Computed values

orthorhombic Sn₂Ca₃O₇ (Cmc2₁) by DFT (r2SCAN) => calculated E_g 3.5 eV
Ce₀.₀₅Zr₀.₉₅O₂ (P2₁/c), random-alloy phase by hybrid DFT (HSE06) => calculated E_g 4.0 eV
Y₀.₃₇₅Gd₀.₆₂₅NbO₄ (C2/c), random-alloy phase by hybrid DFT (HSE06) => calculated E_g 5.2 eV
Zn₀.₁₄₃Mg₀.₈₅₇V₂O₆ (C2/m), random-alloy phase by hybrid DFT (HSE06) => calculated E_g 4.1 eV
monoclinic CuBiF₆ (C2/m) by r²SCAN+rVV10 => calculated E_g 1.6 eV
Ba1.8Sr0.2CuO3 (Immm), random alloy by hybrid DFT (HSE06) => calculated E_g 2.6 eV
tetragonal NiLuBC (P4/nmm) by DFT (r2SCAN) => calculated E_g 0.0 eV [expt.: band gap 0 eV (a metal, no gap)]
CuFe₀.₅Al₀.₅S₂ (I4̄2d), random-alloy phase by hybrid DFT (HSE06) => calculated E_g 1.8 eV
SnO₀.₂₅₆S₁.₇₄₄ (P3̄m1), random-alloy phase by hybrid DFT (HSE06) => calculated E_g 2.5 eV
orthorhombic NbTl₂KO₄ (Pmn2₁) by r²SCAN+rVV10 => calculated E_g 2.5 eV
Zn₀.₅Fe₀.₅Ta₂O₆ (P4₂/mnm), random-alloy phase by hybrid DFT (HSE06) => calculated E_g 2.6 eV
S₀.₁₃₃Te₀.₈₆₇ (P3₁21), random-alloy phase by hybrid DFT (HSE06) => calculated E_g 0.8 eV
Zr0.952W0.048S2 (P-3m1), random alloy by hybrid DFT (HSE06) => calculated E_g 0.9 eV
C11H16Ag4I4N4 (P2/c) by r²SCAN+rVV10 => calculated E_g 2.8 eV
orthorhombic MnSbS₂Cl (Pnma) by r²SCAN+rVV10 => calculated E_g 1.8 eV
In₆W₀.₂₅Te₀.₇₅O₁₂ (R3̄), random-alloy phase by hybrid DFT (HSE06) => calculated E_g 3.0 eV
tetragonal tristrontium aluminate (I4/mmm) by DFT (r2SCAN) => calculated E_g 2.6 eV [expt.: Sr3Al2O6 (Pa-3): band gap 6.3 eV]
Bi₀.₇La₁.₃Sn₂O₇ (Fd3̄m), random-alloy phase by hybrid DFT (HSE06) (remark: The cell didn't keep the structure that is given, since the atoms of one kind of site moved 0.21 Å together, so its values are those of a distorted form) => calculated E_g 4.3 eV
triclinic C₇H₁₄Ag₂N₄S₂ (P1̄) by r²SCAN+rVV10 => calculated E_g 3.2 eV
InSnF3 (Cmc21) by r²SCAN+rVV10 => calculated E_g 2.6 eV
trigonal Be₂CaAs₂ (P3̄m1) by DFT (r2SCAN) => calculated E_g 1.0 eV
Sr1.25Ca0.75SiO4 (P21/c), random alloy by hybrid DFT (HSE06) => calculated E_g 6.3 eV
BAs₀.₇₅₄P₀.₂₄₆ (F4̄3m), random-alloy phase by hybrid DFT (HSE06) => calculated E_g 1.8 eV
B₀.₇₅Ga₁.₂₅Se₃ (Cc), random-alloy phase by hybrid DFT (HSE06) => calculated E_g 2.1 eV